Computed values

Compound  Space group  Case  Method  Remark  Result
Mg₂PtPd₃  Cmmm  -  AM05  -  computed band gap 0.00 eV
Ru₆Co₈CuAg  P1  -  PBEsol  -  density of states within about 0.4 eV of the Fermi level 1.173 states/eV per atom; spin polarisation near the Fermi level -16.22 %; largest spin moment on one atom 1.589 μB; energy of mixing from Ru3Co4Ag and Ru3Co4Cu in the Cm structure 2.808 meV/atom
BaAu3Ge  C2/m  Sb substituting for Ge, 1 in 6  WC  doubtful: it includes the strain energy of another functional's geometry  substitution energy 0.37 eV
AuCu₂Zn(100) surface  I4/mmm  3.8-Å-thick slab  r²SCAN+SOC  -  surface energy 1.40 J/m²
BaSrGa₄O₈  Imm2  neutral V_Ga, 28-site supercell  GW (G0W0 from r²SCAN)  -  computed widest gap near the Fermi level 2.648 eV; computed gap between filled and empty levels 1.611 eV
zircon gadolinium vanadate  -  Ge_O, substitution level 1/24  r2SCAN  -  computed widest gap near the Fermi level 1.692 eV; computed gap between filled and empty levels 0.296 eV
AlSBr  C2/m  Mg_Al, substitution level 1/12  DD-r²SCANH  -  computed widest gap near the Fermi level 3.264 eV; computed gap between filled and empty levels 2.374 eV; net spin moment of the cell 1 μB; largest spin moment on one atom 0.576 μB
cubic Laves phase NbCo₂  -  Li_Nb, substitution level 1/8  r2SCAN  -  density of states within about 0.4 eV of the Fermi level 1.036 states/eV per atom; spin polarisation near the Fermi level -16.29 %